DFT results

At the N12-SX level, the beta-SrCN2(11-20) surface (R-3m) (3.9 Å thin film) shows a conduction band minimum below the vacuum level of 1.5 eV.

According to SG4, ScTi7Ni4 (Cm) (dopants far apart) (remark: doubtful: it includes the strain energy of another functional's geometry) has a pair interaction energy (negative = attractive) of -0.430 eV.

According to r2SCAN+rVV10, neutral V(In) (6-fold site) in CdZnIn4O8 (C2/m) (28-atom supercell, elemental reference states) has a formation enthalpy of 9.3 eV.

According to DFT-HSE06, the (100) surface of Hf2TaNbO8 (Cmm2) (10.2 Å film) (remark: doubtful: it includes the strain energy of another functional's geometry) has an E_surf of 0.6 J/m².

According to r2SCAN+D3(BJ), the LiInSi2O6(0 0 1) surface (C2/c) (7.6 Å thin film) has a valence band maximum below the vacuum level of 6.3 eV.

At the DFT-HSE06 level, MgSbTe2Br (C2/m) shows a volume of 32 Å³/atom.

According to r2SCAN-L, AgAlTe2 (P21/c) (remark: doubtful: it includes the strain energy of another functional's geometry) has a formation enthalpy of -0.4 eV atom⁻¹.

According to r2SCAN50, neutral V(Br) in YHBrI (P-6m2) (32-atom host supercell) has a calculated energy of the lowest unoccupied state relative to the highest occupied state of 3.219 eV, a M_tot per cell of 1 μB and a highest spin magnetic moment among all atomic sites of 0.130 μB.

According to DFT-r2SCAN, neutral H(i) in Ag2PO4 (I4/mmm) (28-atom host supercell) has a DOS near E_F (about ±0.4 eV) of 0.337 states/eV per atom.

At the DFT-r2SCAN level, the CuAl4(10-11) surface (R-3m) (9.7 Å thin film) shows a DOS near E_F (about ±0.2 eV) of 0.336 states/eV per atom.

According to DFT (LDA), neutral Rb(i) in RbLaSiC4N8 (I-4) (30-atom supercell, elemental reference states) (remark: doubtful: it includes the strain energy of another functional's geometry) has a formation enthalpy of 0.5 eV.

According to DFT-PBEsol, V2Mo5 (C2/m) has a Debye temperature derived from elastic moduli of 465.9 K.